Computed values

[r2SCAN meta-GGA] YNiAl [P-62m, no. 189]: K0 = 99 GPa
[r2SCAN+rVV10] I-42d CuGaS2(110)/Fm-3m CaF2(110) interface: interfacial work of separation = 0.771 J/m^2, shortest distance across the interface = 1.91 Å, dipole potential step across the interface = 2.01 eV
[DFT (PBEsol)] LuIr3Ga2 [P6/mmm, no. 191]: E_form = -0.55 eV per atom
[r2SCAN+rVV10] Fm-3m LaMg3(110)/P4_2/mnm MgF2(110) interface (remark: this method failed a lab check: work of separation): interfacial work of separation = 0.703 J/m^2
[HSE06 + spin-orbit coupling] InGaAs (12.5% In)–GaAsSb (31.25% Sb) heterointerface grown on GaAs(001): conduction-band offset (GaAs0.6875Sb0.3125 minus In0.125Ga0.875As) = 0.223 eV, valence-band offset (In0.125Ga0.875As minus GaAs0.6875Sb0.3125) = -0.404 eV, computed bandgap of In0.125Ga0.875As = 1.09 eV, computed bandgap of GaAs0.6875Sb0.3125 = 0.909 eV
[r2SCAN+rVV10 with HSE06 band edges] P4/nmm LaOCl(001) grown on Fm-3m SrS(100), coincidence cell 2: valence-band offset (LaOCl minus SrS) = -2.79 eV, conduction-band offset (LaOCl minus SrS) = -0.603 eV
[r2SCAN meta-GGA] YPt2O4 [I41/a]: K0 = 182 GPa
[r2SCAN+rVV10 with HSE06 band edges] Pm-3m BaSnO3(110) grown on P-43m Cu3NbSe4(110), coincidence cell 2: valence-band offset (BaSnO3 minus Cu3NbSe4) = -2.44 eV, conduction-band offset (BaSnO3 minus Cu3NbSe4) = -2.00 eV
[r2SCAN+rVV10 with HSE06 band edges] P6_3/mmc BN(0001) grown on F-43m CdTe(110): valence-band offset (BN minus CdTe) = -1.40 eV, conduction-band offset (BN minus CdTe) = 2.83 eV
[r2SCAN+rVV10] Fm-3m TiN(100)/F-43m TiCoSb(100) interface (remark: this method failed a lab check: work of separation): interfacial work of separation = 2.20 J/m^2
[r2SCAN meta-GGA] Co3Si6H [P-3m1]: volume = 11.9 A^3/atom
[r2SCAN+rVV10] Fm-3m Al(111)/Fm-3m Rb2S(111) interface: shortest distance across the interface = 2.45 Å, dipole potential step across the interface = 3.70 eV